Calculated properties

Within DFT-PBEsol, MoWSb3 (Cm) is found to have a V/N of 20.7 Å³ per atom. intermetallic Ru5Rh (P-6m2, hexagonal) was studied in DFT (r2SCAN), where its V/N equals 13.5 Å³ per atom.